Calculated properties

CaMg2As2 (space group P-3m1) by G0W0@r2SCAN => lowest direct r2SCAN+G0W0 bandgap 2.87 eV, energy difference between the lowest direct and fundamental quasiparticle gaps (G₀W₀, r²SCAN starting point) 0.37 eV
GaMoO4 (space group C2/m), start: r²SCAN by G0W0@r2SCAN => lowest direct r2SCAN+G0W0 bandgap 2.10 eV, energy difference between the lowest direct and fundamental quasiparticle gaps (G₀W₀, r²SCAN starting point) 0.23 eV
Ca3AsP (space group R-3), start: r²SCAN by G0W0@r2SCAN => lowest direct r2SCAN+G0W0 bandgap 2.39 eV, energy difference between the lowest direct and fundamental quasiparticle gaps (G₀W₀, r²SCAN starting point) 0.00 eV
InAlSb2 (space group R3m), start: r²SCAN by G0W0@r2SCAN => lowest direct r2SCAN+G0W0 bandgap 1.30 eV, energy difference between the lowest direct and fundamental quasiparticle gaps (G₀W₀, r²SCAN starting point) 0.00 eV